Simulation summary

[r2SCAN+rVV10] pristine monoclinic ZrO2(-111) slab after swapping 3.0 O atoms per nm² for 2 Br atoms each, 1.33 nm² cell: shift of the vacuum level from the unmodified surface, relative to the potential deep in the slab = 1.25 eV
[r2SCAN+rVV10] Si(111) with a full top-site H termination (one H per top Si atom) after adsorbing 0.9 HF per nm², 1.15 nm² cell (remark: a rebuilt layer, which a real surface needn't reach; this method missed its lab check on level shifts): shift of the vacuum level from the unmodified surface, relative to the potential deep in the slab = 0.39 eV